{"formula": "N-substituted NiSi2(111) (Si-terminated, one Si → N, site depth 1.4 Å)", "case": "N displaced from the lattice site after relaxation", "xc": "rev-vdW-DF2", "remark": "this method missed its lab check on pure metals; metastable, as a structure with a displaced host atom lies lower", "substitution energy (N taken from gaseous NH3 minus 3/2 H2, Si returned to solid Si) [eV]": 2.94, "segregation energy (from the like site 4.6 Å deep, negative if this site is favored) [eV]": 0.10}
{"formula": "amorphous Al2O3 with a surface fluorine density of 7.2 nm⁻²", "case": "Cl atom (bonded to Ti, and to Al of the surface; Cl-Ti 2.37 Å, Cl-surface Al 2.51 Å) of intact adsorbed TiCl4, surface coverage 0.90 nm⁻²", "xc": "HSE06 ΔSCF on r2SCAN+rVV10 geometries", "remark": "not checked against measurements; one small patch, and a learned potential made the glass; the surface is metastable, as it has a lower form; partly dissociated, with a bond stretched by over 18%; a bond of the surface opens", "core-level Cl 2p3/2 binding-energy shift (relative to Cl bonded to Ti in gaseous TiCl4) [eV]": -0.92}